single N-for-O substitution in a low-density model of amorphous InGaZnO4 at 5.53 g/cm³, at an O site originally bonded to Ga at 1.88 Å, Zn at 1.99 Å, Ga at 2.02 Å, In at 2.31 Å
functional: HSE06
remark: a learned potential made the glass; not checked against measurements, and a related check on crystals missed; the RPA puts such levels lower in energy; one site in one model
(+1/−1) defect level below the bottom of the conduction band: 0.79 eV